With GGA-PBEsol, we obtain for interstitial Al (Al(i)) in InAs (indium(III) arsenide) (charge +3) (remark: the host's gap nearly or wholly closes in this functional) an Al–As bond-stretching force constant (4 nearest As neighbours) of 2.8 eV/Å² and an Al–In bond-stretching force constant (6 nearest In neighbours) of 1.5 eV/Å².